Simulation summary

formula & space group & case & theory & remark & result \\
\hline
CuPN₂ & #122 & - & r2SCAN+rVV10 & - & rigidity modulus 108 GPa; elastic modulus 280 GPa \\
SrCd2As2 & P-3m1 & - & an optimally tuned hybrid with spin-orbit coupling & - & calculated band gap Eg 0.77 eV \\
Y₃Ni₄P₄ & #71 & - & RPBE & - & RPBE adsorption energy of N -0.39 eV \\
Y2Pd4Zn3 & Cmce & - & r2SCAN & - & magnetic moment per atom 0.00 μB per atom \\
SrGdBi & #139 & - & PBEsol & - & magnetic moment per atom 2.58 μB per atom \\
rock-salt CsF & Fm-3m & (100) surface & r2SCAN & - & surface energy γ 0.15 J/m^2 \\
Bi₂CuFeO₆ & #14 & - & r2SCAN+U & - & calculated band gap Eg 0.26 eV \\
MgCN₂ & #166 & - & r2SCAN, without spin-orbit coupling, over all directions & - & electron effective mass m* 0.95 m_0 \\
TiPt2Cu & Pmmn & - & r2SCAN & - & magnetic moment per atom 0.00 μB per atom \\
Ba2UO3N & Immm & - & r2SCAN & - & E_form -2.85 eV per atom \\
Ca4ZrN4 & P-1 & interstitial H & the study of a defect in HSE06 (on r2SCAN+rVV10's structures) & - & acceptor transition level of the defect above the valence band maximum (HSE06) 1.70 eV; HSE06 ionization energy of the deepest defect level, measured from the nearer band edge 0.47 eV; depth of the hydrogen interstitial donor level below the conduction band edge, from HSE06 0.47 eV \\
Dy₆MoO₁₂ & #148 & - & r2SCAN & - & static dielectric constant for point-charge screening 26.0 \\
TiSnSe₃ & #62 & (100) surface & r2SCAN+rVV10 & - & surface energy γ 0.33 J/m^2 \\
Eu₂Y & #194 & - & r2SCAN+rVV10 & - & volumetric mass density 5.84 g/cc; ΔE vs. competing phases 26 meV atom⁻¹; atomization energy per atom 3.02 eV per atom; D(EF) 1.01 per eV per atom \\
KRuO4 & I41/a & - & r2SCAN & - & magnetic moment per atom 0.00 μB per atom \\
Ti₃Rh₅ & #55 & (201) surface & r2SCAN & on (201), next to Rh and Ti & EFS(H₂O dissociation, adjacent fragments, r²SCAN) -2.23 eV \\
TaCuGa₂ & #123 & - & r2SCAN & - & volumetric mass density 10.95 g/cc; ΔE vs. competing phases 41 meV atom⁻¹; atomization energy per atom 4.58 eV per atom; D(EF) 0.20 per eV per atom \\
La₂Te₄O₁₁ & #15 & - & r2SCAN & - & magnetic moment per atom 0.00 μB per atom \\
Lu3Ni2Ga4 & P-6 & (11-21) surface, no spin & r2SCAN & - & surface energy γ 1.45 J/m^2 \\
LaMg8Al4 & I4/mmm & - & r2SCAN & - & volume per atom 21.4 Å³ per atom \\
Sc3Ni2Si3 & Cmcm & - & PBEsol & - & E_form -0.94 eV per atom \\
YbAgGe & #189 & - & PBEsol & - & magnetic moment per atom 0.00 μB per atom \\
Ba₃Si₂As₄ & #15 & - & HSE06 with spin-orbit coupling & - & calculated band gap Eg 1.35 eV \\
SiSeS & P21/c & - & r2SCAN & - & rigidity modulus 7 GPa; elastic modulus 16 GPa \\